[DFT-HSE06] (110)-oriented RhIr4 surface (I4/m, No. 87), thickness t = 12.8 Å: electronic density of states near the Fermi level (within about 0.2 eV) = 0.875 states/eV per atom
[r2SCAN+rVV10] NbTi4N4 (I4/m, No. 87): electronic density of states near the Fermi level (within about 0.2 eV) = 0.441 states/eV per atom
[DFT-r2SCAN] Zn3Ni2Pd (P4/mmm, No. 123): electronic density of states near the Fermi level (within about 0.2 eV) = 0.305 states/eV per atom
[DFT-PBEsol] YScRhPt (P4mm), (110) surface, 9.4 Å film (remark: doubtful): electronic density of states near the Fermi level (within about 0.2 eV) = 0.568 states/eV per atom